Q: What does ωB97X-D3(BJ) give for the protolysis of Sb(N(CH3)2)3 by HCOOH in the gas phase, giving Sb(N(CH3)2)2(HCOO) and HN(CH3)2?
A: The length of the first reactant's antimony–nitrogen bond undergoing reaction is 2.01 Å, the Sb–N Mayer bond order in the first reactant (reacting bond) is 0.89, the Hirshfeld partial charge on the Sb atom of the first reactant is 0.45 e, the length of the hydrogen–oxygen bond that reacts in the second reactant is 0.97 Å and the Mayer bond order (MBO) of the reactive H–O bond in the second reactant is 0.95.